Task: estimate the r²SCAN result for an O atom (bonded to 1 Ga and 2 Zn; 1.89 Å from the defect) at an O vacancy (charge +2; the missing O was bonded to 2 Ga and 1 Zn; nearest metals Ga at 1.9 Å, Zn at 1.9 Å, Ga at 2.0 Å, Zn at 3.2 Å and Zn at 3.3 Å) in amorphous InGaZnO4 generated with a cooling rate of 3 K/ps (remark: not checked against measurements; a learned potential made the glass; without the cell's charged background, about 0.2 eV higher per unit of positive charge; with the core hole its sign may differ).
Answer: initial-state chemical shift of the O 1s binding energy from its mean in the defect-free film -0.20 eV and O 1s binding energy shift without final-state effects, relative to the same atom in the absence of the defect 0.07 eV